DFT results

rev-vdW-DF2//r2SCAN+rVV10 predicts that the reaction SiHCl3(g) → SiHCl2* + Cl* (dissociative adsorption) at the two atoms of one dimer (bare Ge and bare Ge) on otherwise H-covered Ge(001)-2×1 (2.56 nm² cell) (remark: r2SCAN+rVV10 missed its lab check on barriers) has an activation barrier from the adsorbed state of 0.43 eV, a saddle-point energy relative to the separated reactants of 0.07 eV, an Ea,rev of 1.39 eV and an energetic span of the reaction path (largest rise from any state to a later one) of 0.43 eV.
hybrid DFT (HSE06) gives a Pt-for-Si substitution (Pt_Si) in beta-trisilicon tetranitride (N↑ − N↓ equivalent to 0 μB at q = -2 and 1 μB at q = -3) (remark: the spin is unsure) a charge-state transition level (2-/3-) referenced to the VBM of 3.67 eV and a charge-state transition level (2-/3-) under the CBM of 2.10 eV.